DFT results

Task: estimate the r2SCAN (VASP, unrelaxed, k points: 2) result for P in a void of the film (site 3, with 2 Ti, 2 Ge and 2 Si as neighbours) at a contact of amorphous Ti0.50(Si,Ge)0.50 on Si0.5Ge0.5, sample 17.
Answer: segregation energy ΔE$_{seg}$ vs. bulk -0.13 eV and change in electron Schottky barrier height 0.014 eV

Task: estimate the r2SCAN (VASP, on a learned potential's structure, cutoff ev: 450, mesh ang: 32) result for a Σ11(113) copper grain boundary containing interstitial carbon at position 1 in a 2-fold supercell.
Answer: segregation energy per point defect -0.85 eV and γ$_{GB}$ -0.28 J/m²

Task: estimate the kinetic Monte Carlo on the mean of r2SCAN and BEEF-vdW result for O on Rh(111) exposed to 100 L O$_2$ at 600 K.
Answer: atomic oxygen coverage Θ 0.52 ML

Q: What does r2SCAN give for the B dopant occupying Si site 7 in the film of an a-Ti$_{0.33}$(Si,Ge)0.67-on-Si$_{0.5}$Ge$_{0.5}$ contact (coordination 4 Ti + 2 Ge + 2 Si, sample 4)?
A: The volume change on adding the dopant is -5.34 Å^3, the E$_{res}$ after dopant removal is 0.0018 eV and the magnitude of the residual volume change ΔV$_{res}$ after dopant removal is 0.23 Å^3.

Task: estimate the r2SCAN (VASP, relaxed) result for substitutional B on Si site 3 (4 Ti and 2 Si neighbors) in layer 1 of the a-Ti$_{0.50}$Si$_{0.50}$/Si interface (sample 14).
Answer: segregation energy ΔE$_{seg}$ vs. bulk 0.61 eV, change in electron Schottky barrier height 0.100 eV and volume change on adding the dopant -5.92 Å^3

Q: What does the mean of r2SCAN and BEEF-vdW give for oxygen on a monolayer of Co on Os(0001)?
A: The adsorption energy E$_{ads}$ of O at 1/4 monolayer is -3.03 eV, the ν$_⊥$(O) at 1/4 ML is 421 cm-1 and the energy to exchange the top two layers with adsorbed oxygen is 0.45 eV per atom.

Task: estimate the MP2 (Psi4, basis: jun-cc-pV(Q+d)Z) result for the insertion of SiH2 into H3Si-SiH2Cl.
Answer: energy of reaction -243.34 kJ mol⁻¹

Q: What does HSE06 (CP2K, on a learned potential's structure, mesh: 2) give for the Ge jump along Si(0)-Si(II)-O in model D of the Si(110)–SiO$_2$ interface strained by -0.1% (entry no. 25, Si-Si distance 2.35 Å, Si-O-Si angle 134°)?
A: The formation energy with the atom's chemical potential taken in crystalline Si is 2.26 eV.